formula, symmetry, theory, remark, result
Sn2Rb2O3, "R-3m, rhombohedral", Boltzmann equation in r2SCAN, -, average relative linewidth ⟨Γ/ω⟩ at 300 K from the r2SCAN phonon Boltzmann equation 12.64 %
lutetium hafnate, "C2/m, monoclinic", DD-r2SCANH with spin-orbit coupling, -, DD-r2SCANH minimum direct gap minus fundamental gap 0.20 eV
Zr3Y4O12, "P-1, triclinic", Boltzmann equation in the hybrid HSE06, -, "relative coherence contribution to the lattice thermal conductivity at 300 K (BTE, HSE06) 25.95 %; ratio of the largest to the smallest principal lattice thermal conductivity at 300 K calculated with the HSE06 hybrid functional 1.29; phonon thermal conductivity κph at 300 K in the direction of poorest heat conduction, calculated with HSE06 2.72 W/(m·K); mean phonon Γ/ω (HSE06, 300 K) 2.9 %; mean phonon thermal conductivity at 300 K from Boltzmann transport with the HSE06 hybrid functional 3.07 W/(m·K)"
Ir2Si, Pnma, DFT-r2SCAN, -, "signed spin polarisation of the current (majority +, minority −) 0.00 %; ħω_p (minimum over directions) 2.72 eV; ħω_p (largest principal component) 3.43 eV; ρ0λ 17.8 10⁻¹⁶ Ω m²; best-axis ρλ product 15.4 10⁻¹⁶ Ω m²; worst-axis ρλ product 24.5 10⁻¹⁶ Ω m²"
Y10Sn3Sb3, P-62m, DFT-r2SCAN, -, ΔHf -0.98 eV/atom
Th3PtTe2, "C2/m, monoclinic", r2SCAN+rVV10, "without scattering by electrons; metallic, and in good metals electrons carry most of the heat; the lattice part leaves out scattering by electrons, so may be too high", "BTE-calculated LTC along the a axis at 300 K using r2SCAN 5.07 W/(m·K); b-axis lattice thermal conductivity at 300 K from the Boltzmann transport equation with r2SCAN 4.07 W/(m·K); κL along c at 300 K (r2SCAN-BTE) 4.00 W/(m·K); average LTC at 300 K excluding isotope scattering, from r2SCAN Boltzmann transport calculations 4.33 W/(m·K); lattice thermal conductivity along the most conductive direction at 300 K (BTE, r2SCAN) 5.10 W/(m·K)"
BiLaO4, "C2/c, monoclinic", strained cells' stresses (r2SCAN), -, P-wave modulus (AMSET input) 192 GPa
Ta2Mg3O8, "I41/a, tetragonal", DFT-HSE06, -, theoretical Eg (direct) 5.96 eV